DFT results

Compound & Space group & Method & Remark & Calculated binding energy of the exciton that the optical gap counts [eV] \\
\hline
BaAlSiH & P3m1 & the Wannier-Mott model (on r2SCAN's masses and permittivity) & by the Wannier-Mott model & 0.03 \\
AlSiTe & R3̄m & the Wannier-Mott model (on r2SCAN's masses and permittivity) & by the Wannier-Mott model & 0.03 \\
BaGa₄Se₇ & Pc & the Wannier-Mott model (on r2SCAN's masses and permittivity) & by the Wannier-Mott model & 0.05 \\
NaSnSbTe₃ & P3m1 & the Wannier-Mott model (on r2SCAN's masses and permittivity) & by the Wannier-Mott model & 0.01 \\
orthorhombic Sr2Ge & Pnma & the Wannier-Mott model (on r2SCAN's masses and permittivity) & by the Wannier-Mott model & 0.01 \\
MgZn2Te3 & Cc & the Wannier-Mott model (on r2SCAN's masses and permittivity) & by the Wannier-Mott model & 0.03 \\
MgAl₂GeN₄ & Pmn2₁ & the Wannier-Mott model (on r2SCAN's masses and permittivity) & by the Wannier-Mott model & 0.14 \\